Simulation summary

Within r²SCAN, Cs₂Mg₅Sn₃ in #139 is found to have a ħω_p (intraband, unscreened) of 1.56 eV, a minimum unscreened ħω_p over polarizations of 0.58 eV, a lowest bulk plasmon energy of 9.26 eV, a percentage of solar radiation absorbed by an opaque slab of 51 %, a luminous transmittance T_lum for a 10 nm thin film of 16 % and a width of the photon-energy range with hyperbolic dispersion of 0.15 eV. Within r²SCAN, Ag₃CaPd₂ in #191 is found to have a ħω_p (intraband, unscreened) of 5.54 eV, a minimum unscreened ħω_p over polarizations of 5.37 eV, a lowest bulk plasmon energy of 6.64 eV, a localised surface plasmon Q factor (−ε1/ε2) for 633 nm light of 0.60, a percentage of solar radiation absorbed by an opaque slab of 37 % and a luminous transmittance T_lum for a 10 nm thin film of 44 %. Within r²SCAN, Au2Zn in P63/mmc is found to have a ħω_p (intraband, unscreened) of 8.47 eV, a minimum unscreened ħω_p over polarizations of 7.85 eV, a localised surface plasmon Q factor (−ε1/ε2) for 633 nm light of 1.7, a percentage of solar radiation absorbed by an opaque slab of 21 %, a luminous transmittance T_lum for a 10 nm thin film of 39 % and a width of the photon-energy range with hyperbolic dispersion of 0.00 eV. Within r²SCAN, Bi₂Pd₈S in #71 is found to have a ħω_p (intraband, unscreened) of 3.39 eV, a minimum unscreened ħω_p over polarizations of 2.46 eV, a localised surface plasmon Q factor (−ε1/ε2) for 633 nm light of 0.25, a percentage of solar radiation absorbed by an opaque slab of 41 %, a luminous transmittance T_lum for a 10 nm thin film of 26 % and a width of the photon-energy range with hyperbolic dispersion of 0.00 eV. Ag₃Bi₂Pd₄ in #164 was studied in r²SCAN, where its ħω_p (intraband, unscreened) equals 5.30 eV, its minimum unscreened ħω_p over polarizations equals 4.26 eV, its localised surface plasmon Q factor (−ε1/ε2) for 633 nm light equals 0.16, its percentage of solar radiation absorbed by an opaque slab equals 39 %, its luminous transmittance T_lum for a 10 nm thin film equals 29 % and its width of the photon-energy range with hyperbolic dispersion equals 0.00 eV. AuOZr₃ in #63 was studied in r²SCAN, where its ħω_p (intraband, unscreened) equals 3.06 eV, its minimum unscreened ħω_p over polarizations equals 2.38 eV, its lowest bulk plasmon energy equals 14.14 eV, its percentage of solar radiation absorbed by an opaque slab equals 44 %, its luminous transmittance T_lum for a 10 nm thin film equals 21 % and its width of the photon-energy range with hyperbolic dispersion equals 0.00 eV. Within r²SCAN, Y4PdIn12 in Im-3m is found to have a ħω_p (intraband, unscreened) of 3.20 eV, a lowest bulk plasmon energy of 12.09 eV, a localised surface plasmon Q factor (−ε1/ε2) for 633 nm light of 0.39, a percentage of solar radiation absorbed by an opaque slab of 32 %, a luminous transmittance T_lum for a 10 nm thin film of 17 % and an absorptive part ε2 of the interband dielectric function averaged from 800 to 2500 nm of 58. Within r²SCAN, Nb₂SnTi in #123 is found to have a ħω_p (intraband, unscreened) of 4.15 eV, a minimum unscreened ħω_p over polarizations of 3.89 eV, a lowest bulk plasmon energy of 18.36 eV, a percentage of solar radiation absorbed by an opaque slab of 39 %, a luminous transmittance T_lum for a 10 nm thin film of 16 % and a width of the photon-energy range with hyperbolic dispersion of 0.00 eV. Sc₃SeTe₂ in #12 was studied in r²SCAN, where its ħω_p (intraband, unscreened) equals 1.88 eV, its minimum unscreened ħω_p over polarizations equals 1.39 eV, its lowest bulk plasmon energy equals 17.57 eV, its localised surface plasmon Q factor (−ε1/ε2) for 633 nm light equals 0.19, its percentage of solar radiation absorbed by an opaque slab equals 54 % and its luminous transmittance T_lum for a 10 nm thin film equals 66 %. CN₄Sc₅ in #87 was studied in r²SCAN, where its ħω_p (intraband, unscreened) equals 3.36 eV, its minimum unscreened ħω_p over polarizations equals 2.74 eV, its lowest bulk plasmon energy equals 12.77 eV, its percentage of solar radiation absorbed by an opaque slab equals 63 %, its luminous transmittance T_lum for a 10 nm thin film equals 54 % and its width of the photon-energy range with hyperbolic dispersion equals 0.03 eV. Al₄Au₃La₂Zn in #115 was studied in r²SCAN, where its ħω_p (intraband, unscreened) equals 4.75 eV, its minimum unscreened ħω_p over polarizations equals 3.56 eV, its lowest bulk plasmon energy equals 12.75 eV, its localised surface plasmon Q factor (−ε1/ε2) for 633 nm light equals 0.03, its percentage of solar radiation absorbed by an opaque slab equals 41 % and its luminous transmittance T_lum for a 10 nm thin film equals 29 %. Within r2SCAN+rVV10, Bi₅HfLa₃ in #193 is found to have a ħω_p (intraband, unscreened) of 3.07 eV, a minimum unscreened ħω_p over polarizations of 1.78 eV, a lowest bulk plasmon energy of 13.23 eV, a percentage of solar radiation absorbed by an opaque slab of 49 %, a luminous transmittance T_lum for a 10 nm thin film of 21 % and a width of the photon-energy range with hyperbolic dispersion of 0.00 eV. Mo₄PdZr₉ in #194 was studied in r²SCAN, where its ħω_p (intraband, unscreened) equals 2.12 eV, its lowest bulk plasmon energy equals 17.70 eV, its localised surface plasmon Q factor (−ε1/ε2) for 633 nm light equals 0.15, its percentage of solar radiation absorbed by an opaque slab equals 37 %, its luminous transmittance T_lum for a 10 nm thin film equals 18 % and its width of the photon-energy range with hyperbolic dispersion equals 0.00 eV. AlLa₂Sn₈ in #123 was studied in r²SCAN, where its ħω_p (intraband, unscreened) equals 5.69 eV, its minimum unscreened ħω_p over polarizations equals 4.56 eV, its lowest bulk plasmon energy equals 13.39 eV, its localised surface plasmon Q factor (−ε1/ε2) for 633 nm light equals 0.88, its percentage of solar radiation absorbed by an opaque slab equals 23 % and its luminous transmittance T_lum for a 10 nm thin film equals 19 %. Pr₃Pt₄ in #148 was studied in r²SCAN, where its ħω_p (intraband, unscreened) equals 2.60 eV, its minimum unscreened ħω_p over polarizations equals 2.24 eV, its lowest bulk plasmon energy equals 11.76 eV, its percentage of solar radiation absorbed by an opaque slab equals 45 %, its luminous transmittance T_lum for a 10 nm thin film equals 24 % and its width of the photon-energy range with hyperbolic dispersion equals 0.00 eV. Within r²SCAN, BaCa2Mg3 in P4/mmm is found to have a ħω_p (intraband, unscreened) of 4.14 eV, a minimum unscreened ħω_p over polarizations of 3.53 eV, a lowest bulk plasmon energy of 9.00 eV, a localised surface plasmon Q factor (−ε1/ε2) for 633 nm light of 0.53, a percentage of solar radiation absorbed by an opaque slab of 33 % and a luminous transmittance T_lum for a 10 nm thin film of 38 %.